Ga2InFe6Ti3 (Immm) by DFT-r2SCAN (remark: doubtful) => E_form -0.14 eV/atom